HSE run on Sc2TlInSe4 in P2/m finished: ScInSe2–ScTlSe2 mixing energy (R-3m endmembers as reference) = 0.713 meV per atom